crystal; space group; system; method; result
cubic Laves phase GdNi2; -; -; phonons alone in PBEsol, with the spins held in order, at 300 K; "phonon-limited electron MFP at 300 K 10.4 nm; resistivity due to electron-phonon scattering at 300 K 24.62 micro-ohm cm"
gallium bismuth arsenide (Ga8BiAs7); F-43m, cubic; -; r2SCAN+rVV10; "elastic shear modulus 43 GPa; Young's modulus E 108 GPa"
Ta-Mo compound Ta7Mo; Cmmm, orthorhombic; -; r2SCAN+rVV10; enthalpy of formation -0.1 eV per atom
CsNdHgSe3; Cmcm; (011) surface; r2SCAN; surface formation energy 0.3 J/m²